Calculated properties

When h-BN (P63/mmc) (-2% uniaxial deformation along [1-100]) is calculated with rev-vdW-DF2, the average transverse strain is 0.180 %.
When CdSiNSb (P3m1) (-0.75% uniaxial strain along [1-100]) is calculated with DFT (PBE), the average transverse strain is 0.185 %.